Computed values

| compound | space group | system | theory | result |
|---|---|---|---|---|
| MnCoSn4 | I422 | +2.25% biaxial strain in the (110) plane, other dimensions held | MACE-MPA-0 (machine-learned potential) | energy relative to the unstrained structure 10.62 meV/atom; mean in-plane stress σ_∥ (positive = tensile) 3.639 GPa |
| ordered SnS1.25Se0.75 | P3m1, trigonal | -4.5% isotropic strain within the (0001) plane | LDA | energy relative to the unstrained structure 47.71 meV/atom; mean in-plane stress σ_∥ (positive = tensile) -7.970 GPa |
| ordered In0.75Ga0.25S | - | sheet, strained +0.5% along both in-plane axes | SevenNet-0 (machine-learned potential) | energy relative to the unstrained structure 0.398 meV/atom; mean normal membrane stress (tension positive) 0.392 N/m |
| wurtzite SiGe | P63mc | +3.6% biaxial strain in the (0001) plane | GGA-PBEsol | energy relative to the unstrained structure 31.89 meV/atom; mean in-plane stress σ_∥ (positive = tensile) 6.072 GPa |
| Ti3VO8 | Cmmm | +2.4% biaxial strain in the (100) plane | MACE-MPA-0 (machine-learned potential) | energy relative to the unstrained structure 18.75 meV/atom; mean in-plane stress σ_∥ (positive = tensile) 11.23 GPa |
| PdHgPb4 | I422, tetragonal | uniaxial [001] strain of +2%, laterally clamped | PET-OMat-S (machine-learned potential) | energy relative to the unstrained structure 3.053 meV/atom; axial stress under uniaxial loading (tensile positive) 1.742 GPa |
| ordered Hf0.5Ti0.5O2 | Pmmm, orthorhombic | [001]–[100] shear strain: +2.25% | PET-OMat-S (machine-learned potential) | energy relative to the unstrained structure 1.898 meV/atom; τ_shear 2.289 GPa |
| SiO2 | Pna21 | +3% uniaxial strain along [001], other dimensions held | Tersoff (force field) | energy relative to the unstrained structure 5.194 meV/atom; axial stress under uniaxial loading (tensile positive) 3.573 GPa |
| Sc2AlBiO6 | R3, rhombohedral | +1% isotropic strain within the (0001) plane | PET-MAD-S 1.6 (machine-learned potential) | energy relative to the unstrained structure 2.613 meV/atom; mean in-plane stress σ_∥ (positive = tensile) 3.669 GPa |
| Cd3ZnSe2Te2 | Cm, monoclinic | uniaxial [001] strain of -2% | PET-OMat-S+D3(BJ) (machine-learned potential) | energy relative to the unstrained structure 1.601 meV/atom; axial stress under uniaxial loading (tensile positive) -0.836 GPa |
| CdHg2Te3 | Imm2, orthorhombic | -1% isotropic strain within the (010) plane | Stillinger-Weber (force field) | energy relative to the unstrained structure 1.455 meV/atom; mean in-plane stress σ_∥ (positive = tensile) -0.690 GPa |
| Pb2SnTiO6 | P4mm, tetragonal | +2% isotropic strain within the (001) plane | MACE-MPA-0 (machine-learned potential) | energy relative to the unstrained structure 6.001 meV/atom; mean in-plane stress σ_∥ (positive = tensile) 3.582 GPa |